Calculated properties

NaClF6 [C2/m] was studied in r2SCAN+rVV10 shifted to the HSE06 gap, where its onset of direct absorption at 1 per μm equals 4.14 eV, its theoretical onset above band gap equals 0.03 eV, its onset of direct absorption at 10 per μm equals 4.18 eV, its direct absorption at 589 nm equals 0.00 per μm and its efficiency of an ideal solar cell 0.5 μm thick by direct absorption equals 0.0 %.